| crystal | space group | case | theory | remark | result | lab value |
|---|---|---|---|---|---|---|
| Hf3Sn | Fm-3m | - | PW91 | - | V/N 21.7 Å^3/atom | - |
| Sr2CoO2Br2 | I4/mmm | - | PBE+D3(BJ) | - | DOS near EF (about ±0.2 eV) 0.406 states/eV per atom; spin polarization ratio near the Fermi energy -79.76 %; maximum spin magnetic moment on a single atom 2.084 μ_B | - |
| Ag2CoAl | P3m1 | P = 2.5 GPa | DFT (PBEsol) | - | V/N 14.3 Å^3/atom | - |
| CdSnS2 | P4mm | - | DFT-LDA | - | average vF 4.579 10⁵ m/s | - |
| CaCdSn | P-62m | - | DFT (r2SCAN) | - | DOS near EF (about ±0.2 eV) 0.089 states/eV per atom | - |
| IrIn6Sn2O8 | Fm-3m | - | SCAN | - | DOS near EF (about ±0.4 eV) 0.127 states/eV per atom | - |
| CuIn2 | C2/m | - | LAK | doubtful: it includes the strain energy of another functional's geometry | formation energy 0.14 eV/atom | - |
| shandite-type Pd3Pb2Se2 | - | - | DFT (PBEsol) | - | V/N 20.9 Å^3/atom | - |
| BaSrHfZrO6 | Pmmm | +1% uniaxial strain along [001] | B3LYP | - | theoretical Eg^dir 5.372 eV | - |
| NbZrCN | P4/mmm | -1% [100] uniaxial strain | DFT (PBEsol) | - | V/N 11.3 Å^3/atom | - |
| alpha-quartz GeO2 | P3221 | - | DFT-LDA | - | theoretical band-gap energy 3.29 eV | band gap = 6.6 eV (hexagonal, quartz type) |
| B7N6P | I-4m2 | (001) biaxial strain, ε = +0.75% | DFT (PBEsol) | - | V/N 6.6 Å^3/atom | - |
| HfSSe | - | sheet | DFT (PBE) | - | ionization potential 5.69 eV | - |
| wurtzite-derived ZnSiN2 | - | - | DFT (PBE) | without LO-TO splitting | highest-frequency Γ mode without LO–TO splitting 909 cm⁻¹ | - |
| LaPb3 | Pm-3m | at the lattice parameters of LaSn3 | PET-OMAD-S (machine-learned potential) | - | bulk modulus 77 GPa | - |
| bcc Ta | - | - | DFT (r2SCAN) | - | bulk modulus 203 GPa | bulk modulus = 200 GPa (300 K) |